DFT results

| compound | space group | case | method | remark | result |
|---|---|---|---|---|---|
| Al3Ti (titanium trialuminide) | I4/mmm | hop of a host Al atom into an adjacent Al vacancy, D0_22 phase, 2.87 Å hop of Al from Wyckoff position 2b to Wyckoff position 4d, jump vector (0, -0.5, -0.25) in fractional coordinates | r2SCAN | not checked against measurements | energy barrier 1.04 eV; energy barrier of the reverse jump 1.34 eV |
| H at the coincidence interface of Rh(111) with bcc Ta(110) | - | site: most stable interstitial, area per solute: 0.75 nm², matched surface cells: 6:5, rotation: 19.5°, Ta strain: -0.4% and -2.4% | r2SCAN | not checked against measurements; an idealized interface, with no sites tried inside the Ta | segregation energy from an interstitial site in bulk Rh (negative if bound) -0.15 eV |
| amorphous InGaZnO4 | - | Ga atom (bonded to 4 O; 3.51 Å from the defect) at an O vacancy (charge +2; the missing O was bonded to 1 Ga and 2 Zn; nearest metals Zn at 2.6 Å, Zn at 2.8 Å, Zn at 2.9 Å, Ga at 2.9 Å and Ga at 3.5 Å) | r2SCAN | such values missed their lab check; a learned potential made the glass; the sign means little, as η is near 1 | quadrupole coupling C_Q of ⁷¹Ga -22.3 MHz; field-gradient asymmetry η 0.94 |
| reaction Ru(dmbd)* + O* → Ru* + CH3C(CH2)C(CH2)(CH3)O* on Ru(0001) | - | dmbd: 2,3-dimethylbutadiene | harmonic transition-state theory on optB88-vdW//rev-vdW-DF2 | the same calculation in rev-vdW-DF2 missed its lab check on barriers; the saddle is only one stage's, and another may be higher; DFT didn't follow the whole path | log10 of the forward rate constant in s⁻¹ (200 °C, per site at unit coverages) -16.3; log10 of the forward rate constant in s⁻¹ (300 °C, per site at unit coverages) -11.4; log10 of the forward rate constant in s⁻¹ (400 °C, per site at unit coverages) -8.0; log10 of the backward rate constant in s⁻¹ (300 °C, per site at unit coverages) 1.2 |